Simulation summary

DD-RSH-CAM predicts that Ag substituting for Cu in CuAsO4 (space group I-4) (1 in 4) has a theoretical HOMO-LUMO energy gap ΔE$_{HL}$ of 3.564 eV.

HSE06 hybrid DFT gives Ni substituting for Cd in CdIn2O4 (space group I41/amd) (1 in 4) a theoretical HOMO-LUMO energy gap ΔE$_{HL}$ of 1.719 eV, a total spin magnetic moment of the cell of 2 μB and a highest spin moment of any atom of 1.763 μB.

B3PW91 predicts that a neutral In-on-As antisite (site 7 of 7) in In$_{2}$Al$_{5}$As$_{7}$ (space group No. 8) (42-atom supercell) has a theoretical HOMO-LUMO energy gap ΔE$_{HL}$ of 0.881 eV, a total spin magnetic moment of the cell of 2 μB and a highest spin moment of any atom of 0.325 μB.

DFT-LDA gives a neutral As-on-Be antisite in SrBeAsH (space group P4/nmm) (32-atom cell) a theoretical HOMO-LUMO energy gap ΔE$_{HL}$ of 0.000 eV.